Relaxed structures from a DFT study of the aqueous cleavage of the Si-Ge bond of Si(GeH3)(OH)F-GeH3 (a cluster model of SiGe) by OH⁻; 3 further explicit waters

They can include metastable forms and fragments. Learned potentials proposed many of the starting structures.

The reactants' complex (1 F, 2 Ge, 14 H, 5 O and 1 Si atoms, charge -1, singlet), relaxed in B3LYP-D4 in a continuum of water:
23
pbc="F F F"
O -0.384 0.056 0.242
Si -0.02 1.551 -0.163
F -1.074 2.611 0.549
Ge 2.141 2.219 0.655
Ge -0.271 1.954 -2.52
O -0.846 -3.442 0.925
O -1.229 -1.857 -1.387
O -2.276 -0.981 1.881
O 1.229 -1.608 1.535
H 1.244 -1.337 2.464
H 3.261 1.394 -0.02
H 2.448 3.71 0.379
H 2.269 1.998 2.181
H -1.712 1.665 -3.003
H 0.061 3.412 -2.913
H 0.674 1.039 -3.334
H -0.067 -2.932 1.241
H -0.895 -1.09 -0.835
H -0.544 -2 -2.058
H -1.028 -3.03 0.052
H -1.627 -0.497 1.309
H 0.66 -0.924 1.075
H -2.015 -1.911 1.746

The products' complex (1 F, 2 Ge, 14 H, 5 O and 1 Si atoms, charge -1, singlet), relaxed in B3LYP-D4 in a continuum of water:
23
pbc="F F F"
O 0.618 1.005 1.303
Si 1.758 0.057 0.751
F 3.17 0.289 1.571
Ge 2.375 0.51 -1.516
Ge -1.804 -0.609 -1.705
O 1.508 -1.56 0.954
O -1.721 0.155 2.093
O -1.003 -2.399 1.562
O -0.03 3.164 -0.103
H 0.586 -1.88 1.139
H 3.22 1.801 -1.635
H 3.22 -0.626 -2.141
H 1.147 0.703 -2.432
H -2.028 -0.518 -3.226
H -1.621 0.804 -1.131
H -3.03 -1.274 -1.051
H -0.567 2.825 -0.834
H -1.377 -1.504 1.781
H -0.815 0.511 1.816
H -1.789 0.336 3.041
H -1.481 -2.683 0.769
H 0.217 2.346 0.42
H -0.553 -1.454 -1.424

An intermediate (1 F, 2 Ge, 14 H, 5 O and 1 Si atoms, charge -1, singlet), relaxed in B3LYP-D4 in a continuum of water:
23
pbc="F F F"
O 2.111 0.083 0.643
Si 0.866 0.441 -0.464
F 2.041 0.282 -1.807
Ge -0.368 -1.325 -1.538
Ge 0.565 2.743 -1.101
O -0.334 0.516 0.87
O 1.67 -2.247 2.158
O -1.116 -1.755 2.13
O -2.879 1.088 -0.005
H 2.973 -0.003 0.209
H -1.701 -1.754 -0.87
H 0.486 -2.616 -1.65
H -0.731 -0.953 -3
H 1.895 3.457 -1.467
H -0.328 2.879 -2.363
H -0.113 3.625 -0.018
H -0.121 1.161 1.563
H 1.886 -1.438 1.645
H 0.691 -2.217 2.211
H -1.565 -2.282 1.452
H -0.874 -0.913 1.661
H -3.089 0.336 -0.578
H -1.966 0.893 0.32

An intermediate (1 F, 2 Ge, 14 H, 5 O and 1 Si atoms, charge -1, singlet), relaxed in B3LYP-D4 in a continuum of water:
23
pbc="F F F"
O -1.363 -1.624 0.436
Si -1.404 -0.754 -0.938
F -2.952 -0.89 -1.428
Ge -0.029 -1.588 -2.693
Ge -1.427 2.039 2.302
O -1.074 0.83 -0.705
O 0.594 -1.063 2.12
O 1.552 1.612 -1.144
O 2.552 -0.498 0.298
H -0.626 -1.442 1.096
H -0.646 -2.861 -3.307
H 1.369 -1.944 -2.152
H 0.135 -0.538 -3.809
H -2.687 1.776 3.247
H -0.387 1.289 3.271
H -1.107 3.492 2.881
H -1.26 1.257 0.206
H 1.332 -0.824 1.503
H 0.321 -0.219 2.53
H 0.593 1.405 -1.062
H 1.743 1.535 -2.091
H 2.54 -1.253 -0.31
H 2.233 0.263 -0.249
